Simulation summary

r²SCAN+rVV10 predicts that a free-standing (101) film of 8 cation layers cut from polar orthorhombic (Pca21) HfO2 (polar axis c, 1×2 cell, with 1 × (O²⁻ added on the positive face and O²⁻ taken off on the negative face) per 73 Å² cell) (remark: not checked against measurements) has an effective coordination number (ECN) in cation layer 1, counting from the positively polarised face of 4.9, an effective coordination number (ECN) in cation layer 2, counting from the positively polarised face of 6.2, an effective coordination number (ECN) in cation layer 3, counting from the positively polarised face of 6.8, an effective coordination number (ECN) in cation layer 4, counting from the positively polarised face of 6.8, an effective coordination number (ECN) in cation layer 5, counting from the positively polarised face of 6.8 and an effective coordination number (ECN) in cation layer 6, counting from the positively polarised face of 6.8.
PBE0-D3(BJ)/SMD//B3LYP-D4 gives the oxidation by H2O2(aq) combined with H3O⁺ of the indium-phosphorus bond in the In(OH)2(H2O)-PH2 cluster used to model InP (+3 explicit H2O, [preassociated etchant] = 1 M, stepwise oxidation) (remark: this method missed its lab check; includes the metal's uptake of water; the metal may hold too few waters) a relative Gibbs energy of TS4 (In-P bond breaking, 25 °C, separated reactants set to zero) of -317.9 kJ/mol and a G_rel of the product complex (25 °C, reference: infinitely separated reactants) of -357.8 kJ/mol.
HSE06 on r²SCAN geometries predicts that a Zn atom (bonded to 4 O; 2.98 Å from the defect) at an O vacancy holding two H (charge +2; as one H on metal and a hydroxyl; the missing O was bonded to 1 In, 1 Ga and 1 Zn; nearest metals In at 2.0 Å, Ga at 2.0 Å, Zn at 2.5 Å, Zn at 2.9 Å and Ga at 2.9 Å) in amorphous InGaZnO4 cooled from the melt at 3 K/ps (remark: such values missed their lab check; a learned potential made the glass) has a nuclear quadrupole coupling constant C_Q of ⁶⁷Zn of 30.3 MHz.
harmonic transition-state theory on optB88-vdW//rev-vdW-DF2 gives the reaction H2O* + Cl* → HCl* + OH* on Si-terminated IrSi(011) (axes b < a < c) (remark: the same calculation in rev-vdW-DF2 missed its lab check on barriers; only an estimate, as no saddle converged) a log₁₀(k_1/s⁻¹), forward step, per site with θ = 1 for each adsorbed reactant, T = 200 °C of 9.7, a log₁₀(k_1/s⁻¹), forward step, per site with θ = 1 for each adsorbed reactant, T = 300 °C of 10.3, a log₁₀(k_1/s⁻¹), forward step, per site with θ = 1 for each adsorbed reactant, T = 400 °C of 10.7 and a log10 of the backward rate constant in site⁻¹ s⁻¹ at 300 °C and unit coverages of 12.1.
transition-state theory on RPBE//r²SCAN+rVV10 predicts that the reaction Zn(CH3)2(g) + H* → ZnCH3* + CH4(g) (exchange with a surface group; the molecule's C atom bonds to the surface group's H atom, and the rest of the molecule stays on the surface) at a surface P atom on H-covered GaP(001)-2×2 (one H on each dimer, 1.18 nm² cell) (remark: not checked against measurements) has a log10 of the gas-surface reaction rate in s⁻¹ per free site at a reactant gas pressure of 1 Torr and 400 °C of -8.0, a log10 of the gas-surface reaction rate in s⁻¹ per free site at a reactant gas pressure of 1 Torr and 550 °C of -6.2 and a log10 of the gas-surface reaction rate in s⁻¹ per free site at a reactant gas pressure of 1 Torr and 700 °C of -4.9.
HSE06 predicts that HfO2 in the polar orthorhombic Pca2_1 structure with Al replacing 12.5% and Si replacing 6.25% of the cations, charge-balanced by vacancies on 3.12% of the O sites (σ = 0, single SQS configuration, Hf26Al4Si2O62) (remark: not checked against measurements; the polar phase is strongly distorted; uncertain, as one strain is very soft) has a Hill-averaged bulk modulus of 168 GPa and a Hill shear modulus, G_H of 69 GPa.
r²SCAN ΔSCF on r²SCAN+rVV10 geometries gives an O atom (bonded to S, and to Ti of the surface) of intact adsorbed MeSO3H on bare TiN(100) (coverage 0.86 per nm²) (remark: not checked against measurements; at best metastable, as a reacted form is lower) a core-level O 1s binding-energy shift (relative to O bonded to S in gaseous MeSO3H, after adding the adsorbate-free surface's work function) of -1.50 eV, an initial-state part of the O 1s shift (relative to O bonded to S in gaseous MeSO3H, after adding the adsorbate-free surface's work function) of 1.11 eV and a final-state (screening) part of the O 1s shift (relative to O bonded to S in gaseous MeSO3H, after adding the adsorbate-free surface's work function) of -2.61 eV.
DD-PBE0 on r²SCAN geometries predicts that Au dissolved interstitially in a-Si:H with 10% H (Fermi level at the middle of the band gap) (remark: not checked against measurements; a learned potential made the glass; no lower charge was tried) has an energetically favored charge state of -1 e.